DFT results

r²SCAN run on cubic Sc2PtAl [Fm-3m] finished: bulk elastic modulus = 114 GPa